Computed values

## Cu(111) with 1.1 H per nm² on its terrace, etch step *Cu + *H → CuH(g) (the Cu is an adatom, and takes H from the terrace), 0.88 nm² cell
rev-vdW-DF2//r²SCAN+rVV10 results
remark: not checked against measurements; a higher saddle may lie on the way
activation barrier: 0.24 eV
overall barrier (largest rise from any state to a later one, desorption included): 2.32 eV

## *CH$_3$CH(CH$_3$)C(CH$_3$)CH$_3$ → *CH$_3$C(CH$_3$)C(CH$_3$)CH$_3$ + *H over Ru(10$\bar{1}$1)
harmonic transition-state theory on r²SCAN+rVV10//rev-vdW-DF2 results
remark: the same calculation in rev-vdW-DF2 missed its lab check on barriers
log10 of the backward rate constant in s⁻¹ (300 °C, per site at unit coverages): 5.8

## O vacancy with 2 added F near the a-SiO$_2$/a-InGaZnO$_4$ interface (model 2), in the amorphous InGaZnO$_4$, 1.3 Å away from interface 2
HISS results
remark: one site in one model; not checked against measurements
binding energy (positive if bound) relative to 2 free F atoms (charge 0 before and after): 9.94 eV
binding energy (positive if bound) relative to 2 free F atoms (Fermi level at the CBM of amorphous InGaZnO4): 9.94 eV

## SiBr$_2$Cl adsorbed on C49 TiSi$_2$(021) with Si termination (a < c < b setting)
rev-vdW-DF2 results
remark: some starts fell apart, so it may be short-lived
shortest bond from adsorbate Si to surface Si: 2.35 Å
Cl-Si bond length within the adsorbate: 2.08 Å
Si-Br bond length within the adsorbate: 2.24 Å

## formation of the H⁺ fragment ion from gaseous OsH$_3$⁺ by neutral loss of OsH$_2$
ωB97M-V//ωB97X-D3(BJ) results
remark: not checked against measurements
dissociation energy at 0 K: 7.98 eV

## In-Ga-O in the amorphous phase (In:Ga at. ratio 1:2), O atom (neighbours Ga at 1.89 Å (which has 4 O), Ga at 1.90 Å (5 O), In at 2.11 Å (5 O); 2.44 Å from the defect) at interstitial H (charge 0; as H on metal; nearest metals Ga at 2.1 Å, Ga at 2.5 Å, In at 2.5 Å, Ga at 2.6 Å and Ga at 3.1 Å)
LAK on r²SCAN geometries results
remark: a learned potential made the glass; this form is never the stable one in HSE06
isotropic ¹⁷O hyperfine coupling: -26.1 MHz
principal ¹⁷O hyperfine value (smallest in size): -13.8 MHz
principal ¹⁷O hyperfine value (middle in size): -14.5 MHz
principal ¹⁷O hyperfine value (largest in size): -49.9 MHz

## amorphous InGaZnO_x (In/Ga/Zn molar ratio 1/1/4), In atom (with a share of the trapped electrons; neighbours O at 2.19, 2.28, 2.34 and 2.63 Å; nearest metal In at 3.36 Å; 1.83 Å from the defect) at an O vacancy (charge 0; the missing O was bonded to 2 In and 2 Zn; nearest metals In at 1.8 Å, In at 2.2 Å, Zn at 2.4 Å, Zn at 3.0 Å and Zn at 3.4 Å)
LAK on r²SCAN geometries results
remark: such values missed their lab check, which had only other elements; a learned potential made the glass; it may ionize in a larger cell
quadrupole coupling C_Q of ¹¹⁵In: 301 MHz
field-gradient asymmetry η: 0.56

## single Ta atom on freestanding pristine monolayer InSe, TS for passing through the sheet
r²SCAN+rVV10 results
deformation energy of the sheet: 4.33 eV

## AuCu3-type ScPd$_3$, after r2SCAN structural relaxation
PBEsol + Boltzmann transport with a constant mean free path results
remark: not checked against measurements
transverse orbital magnetoresistance Δρ/ρ (averaged over three axes, with field times mean free path at 100 T nm): 1.0 %
transverse orbital magnetoresistance Δρ/ρ (averaged over three axes, with field times mean free path at 1000 T nm): 28 %
longitudinal orbital magnetoresistance Δρ/ρ (averaged over three axes, with field times mean free path at 100 T nm): 0.46 %
longitudinal orbital magnetoresistance Δρ/ρ (averaged over three axes, with field times mean free path at 1000 T nm): 11 %

## Y_Hf + V_O complex at the (010)-plane 180° domain wall in Pca2₁ orthorhombic HfO$_2$, Pbca-like DW, reversed tetragonal mode, in-register polar layers, q = +1, pair at nonpolar parent positions (0, 0, 0) and (0.25, -0.25, 0.25), O site (CN = 3), A$_{DW}$ = 53 Å² per pair
r²SCAN on r²SCAN+rVV10 geometries results
remark: not checked against measurements; uncorrected for its images' field, which can attract the wall
binding energy to the wall (positive if they attract): -0.031 eV
size of its energy difference between the two domains: 0.235 eV

## Sr-doped, O-deficient tetragonal HfO$_2$ (P42/nmc) with Sr on 6.25% of cation sites and compensating vacancies on 3.12% of O sites, epitaxially strained to the (111) plane of the polar phase at +2% biaxial strain, in its own lowest-energy orientation, single Hf$_{30}$Sr$_2$O$_{62}$ SQS
r²SCAN+rVV10 results
remark: the tetragonal cell is distorted, and is tetragonal only on average
volume per cation site: 34.04 Å³
mean in-plane stress (positive if tensile): 3.2 GPa

## Al2O3, recoiling O atom, corundum structure, bonded to 4 Al, 190-atom cell at 0 K, kicked along [0.96 -1 0.04 0.74], 29° from pointing at a bonded neighbour, on a line that passes 0.8 Å from the O atom 2.6 Å ahead, one trajectory after a recoil of 46.9 eV
r²SCAN molecular dynamics results
distance of the struck atom from its site (at 2.84 fs): 0.66 Å
distance of the struck atom from its site (at 3.81 fs): 0.86 Å
distance of the struck atom from its site (at 5.93 fs): 1.22 Å
distance of the struck atom from its site (at 8.52 fs): 1.58 Å
distance of the struck atom from its site (at 12.81 fs): 2.06 Å
distance of the struck atom from its site (at 19.08 fs): 2.44 Å

## amorphous InGaZnO4 with 6.9 OH per nm², Ti atom (bonded to 4 N, and to O of the surface) of intact adsorbed Ti(NMe2)4, coverage 0.86 per nm²
r²SCAN+rVV10 results
remark: one small patch, and a learned potential made the glass; the surface is metastable, as it has a lower form
shortest bond length Ti-N: 1.89 Å
longest bond length Ti-N: 2.17 Å
bond length Ti-O (to the surface): 2.07 Å
height above the adsorbate-free surface's top heavy atom: 1.0 Å

## Cl on O's site in amorphous Ga-Zn oxide (Ga:Zn = 2:1), at an O site originally bonded to Ga at 1.82 Å, Ga at 1.84 Å, Zn at 1.95 Å
HISS results
remark: a learned potential made the glass; not checked against measurements; one site in one model; includes a lasting rearrangement of the glass
reaction energy of filling the O vacancy (negative if favourable) (from ½Cl2, charge 0 when empty and +1 when filled, Fermi level at the conduction band minimum): -0.78 eV
reaction energy of filling the O vacancy (negative if favourable) (from ½Cl2, charge +2 when empty and +1 when filled, Fermi level at the conduction band minimum): -2.44 eV

## F on O's site in amorphous In-Ga-Zn oxide (In:Ga:Zn = 2:1:1), at an O site originally bonded to Zn at 1.99 Å, Zn at 2.02 Å, In at 2.15 Å, In at 2.17 Å, Fermi level at the conduction band minimum, against ½F2 and ½O2
HISS results
remark: a learned potential made the glass; not checked against measurements; one site in one model
formation energy (charge +1): -0.42 eV

## hydroxylated wurtzite ZnO(0001) surface with 5.6 OH per nm² in bridge sites, surface Zn atom (bonded to 3 O, and to N of the adsorbate; 0.7 Å below the adsorbate-free surface's top heavy atom) beside the adsorbed product of the step O-H* + Hf(NMe2)4 → O-Hf(NMe2)3* + HNMe2, at a coverage of 0.92/nm²
HSE06 ΔSCF on r²SCAN+rVV10 geometries results
remark: its lab check passed, but had no case like this; the slab has an unscreened polarization field; the slab's own field lowers the top's lines by roughly 0.2 eV against the substrate's; its calibration, in a metal, may not carry over; the product may have lower forms
core-level Zn 2p3/2 binding energy (from the vacuum level of the adsorbate-free surface, calibrated to one measured line): 1024.14 eV

## W-doped polar orthorhombic (Pca2_1) HfO$_2$ with W on 6.25% of the cation sites and compensating vacancies on 3.12% of the cation sites, fully relaxed, one Hf$_{29}$W$_2$O$_{64}$ special quasirandom structure (SQS), single-domain, x_1 along the long axis and x_3 along P, with P referenced to fluorite
LDA results
remark: not checked against measurements
piezoelectric constant d33: -2.7 pm/V
piezoelectric constant d31: -2.3 pm/V
piezoelectric constant d32: -1.5 pm/V
piezoelectric constant d15: -1.8 pm/V
piezoelectric constant d24: 6.8 pm/V
piezoelectric constant d33,f of a clamped film (along c): -3.96 pm/V

## 2H-WSe$_2$, Ru incorporated on the W sublattice (RuW)
DD-RSH-CAM results
remark: less sure for a partly filled d or f shell
transition level above valence band (+1/0): 0.49 eV
transition level below conduction band (+1/0): 1.02 eV

## In2O3 (Ia-3) with Nb on 3.12% of the In sites (9.5×10²⁰ cm⁻³), periodic array of neutral dopants, site beside 6 O, at the undoped r2SCAN lattice, site symmetry 2, no spin-orbit coupling
HSE06 on r²SCAN geometries results
remark: not checked against measurements; another form is close in energy, and other methods may prefer it; its carriers just fill a band of the ordered array, and might be free in a random alloy
mean energy of the second-lowest Nb d level in the conduction band (above the valence band edge): 4.97 eV
bottom of the second-lowest Nb d level in the conduction band (above the valence band edge): 4.95 eV
top of the second-lowest Nb d level in the conduction band (above the valence band edge): 4.99 eV
filling of the second-lowest Nb d level in the conduction band: 0.0 %
share on Nb of the second-lowest Nb d level in the conduction band: 28 %

## Mo(110) with one threefold-site O atom per two top-layer Mo atoms (2×1 periodicity), C atom (bonded to H and 2 C) of intact adsorbed hexafluoroacetylacetone (enol), at a coverage of 0.89/nm²
r²SCAN ΔSCF on r²SCAN+rVV10 geometries results
remark: not checked against measurements; at best metastable, as a reacted form is lower
core-level C 1s binding-energy shift (relative to C bonded to H and 2 C in gaseous Hhfac, after adding the adsorbate-free surface's work function): -2.46 eV
initial-state part of the C 1s shift (relative to C bonded to H and 2 C in gaseous Hhfac, after adding the adsorbate-free surface's work function): 0.11 eV
final-state (screening) part of the C 1s shift (relative to C bonded to H and 2 C in gaseous Hhfac, after adding the adsorbate-free surface's work function): -2.57 eV

## amorphous SiO$_2$ with 4.1 OH/nm², band of the symmetric C-H stretch of CH2 bonded to C and N (2 modes per cell) at the reacting site after the step O-H* + Hf(NEtMe)4 → O-Hf(NEtMe)3* + HNEtMe, cell area 1.5 nm²
r²SCAN+rVV10 results
remark: not checked against measurements; one small patch, and a learned potential made the glass; the product may have lower forms
infrared intensity (per cell, field normal to the surface): 3.0 km/mol

## an extra Li atom in silicon-rich hydrogenated amorphous silicon nitride (SiN:H) with 13% H, charge +1, mean over cells
r²SCAN+rVV10 on r²SCAN geometries results
remark: not checked against measurements; the glass is a bond-switching model
barrier to migrate 10 Å from its lowest site: 1.51 eV

## HfO$_2$($\bar{1}$11) (monoclinic, hydroxylated, terminal OH 2.3/nm², bridging OH 2.3/nm²), band of the O-H stretch of hydrogen-bonded OH bonded to two Hf (the lower in wavenumber of 2 such; one mode per cell) at the reacting site after the step O-H* + WF6 → O-WF5* + HF, cell area 1.3 nm²
GGA-PBEsol results
remark: such values missed their lab check in r2SCAN+rVV10; the product may have lower forms
harmonic wavenumber: 2875 cm-1

## pair of neutral Rb and Re atoms in vacuum, state: lowest found, energy reference: free atoms
scalar-relativistic ωB97M-V results
remark: not checked against measurements; lacks spin-orbit coupling, which matters here
interaction energy (1.1 Å apart): 146.8 eV
interaction energy (1.2 Å apart): 95.35 eV
interaction energy (1.3 Å apart): 62.92 eV
interaction energy (1.4 Å apart): 42.08 eV
interaction energy (1.5 Å apart): 28.10 eV
interaction energy (1.6 Å apart): 18.66 eV